## NiNb2As in P21/m
HISS results
cell volume per atom: 15.0 Å^3/atom

## MoP2 in Cmc21, at 3 GPa
hybrid DFT (HSE06) results
cell volume per atom: 14.2 Å^3/atom

## Hf3Zr2N4 in C2/m
MACE-MPA-0 (machine-learned potential) results
cell volume per atom: 13.2 Å^3/atom

## SnPb3Te4 in C2/m, -0.5% biaxial strain in the (001) plane
DFT (PBEsol) results
cell volume per atom: 32.6 Å^3/atom

## Au4Y4SiGe3 in Cm, -1.2% biaxial strain in the (010) plane
DFT (r2SCAN) results
cell volume per atom: 20.5 Å^3/atom

## AlInTe2 in I4/mcm, started as I4/mcm
DFT-LDA results
cell volume per atom: 27.9 Å^3/atom

## CuLaGe in P-6m2, +1.5% biaxial strain in the (0001) plane
WC results
cell volume per atom: 21.7 Å^3/atom

## AuSn4InSb4 in P2, -0.5% uniaxial strain along [001]
PET-OMat-S (machine-learned potential) results
cell volume per atom: 28.0 Å^3/atom